DFT results

When GaCuMg2Se4 (No. 82) (6 GPa) is calculated with PET-OMAD-S (machine-learned potential), the volume is 22 Å³/atom.